Formula & Space group & Theory & Result \\
\hline
Sn2PBr & R-3m & r2SCAN+rVV10 & B0 46 GPa \\
NbK2O3Cl & I4mm & r2SCAN meta-GGA & crystal density 3.15 g/cm3; E_compound − E_competing phases 74 meV per atom; atomization energy per atom 5.11 eV per atom \\